Computed values

A (112̄0) slab of CSi₃ (P3m1) (3.4 Å thick) was studied in GGA-PBE, where its ionization energy equals 4.60 eV. Within rVV10, a sheet of InGaSe2 (R3m) (4 layers) (remark: doubtful) is found to have an ionization energy of 5.22 eV. The (100) surface of TiGeO4 (Pmn21) (4.4 Å film) was studied in GGA-PBEsol, where its ionization energy equals 6.63 eV. A (110) thin film of gallium nitride (t ≈ 8 Å, outermost Ga atoms replaced with In) was studied in GGA-PBE, where its ionization energy equals 4.69 eV. A (110) slab of rock-salt lead telluride (Fm3̄m) (11.6 Å thick) was studied in WC, where its ionization energy equals 4.62 eV. Experiment gives PbTe (Fm-3m) an ionisation energy of 4.9 eV (photoemission threshold). Within GGA-PBEsol, a (112̄0) thin film of CdHgTe₂ (~9 Å thick ({110} of the parent cubic lattice)) is found to have an ionization energy of 5.07 eV. Within GGA-PBEsol, a (112̄0) slab of InGa₂Sb₂As (P3m1) (6.5 Å thick) is found to have an ionization energy of 4.74 eV. Within GGA-PBE, a (112̄0) slab of Pb₄SnSeTe₄ (R3m) (9.1 Å thick) is found to have an ionization energy of 4.73 eV. A (112̄0) slab of In₂NP (P3m1) (7.8 Å thick) was studied in HSE, where its ionization energy equals 5.65 eV. Within PW91, a (001) slab of Li₂HOI (Pnma) (9.7 Å thick) is found to have an ionization energy of 5.81 eV. Within PBE+D3(BJ), an atomically thin sheet of 1T-hafnium disulfide (P3̄m1) (5 layers thick) is found to have an ionization energy of 6.24 eV. A (112̄0) slab of BaHfN₂ (R3m) (7.3 Å thick) was studied in optB88-vdW, where its ionization energy equals 2.47 eV.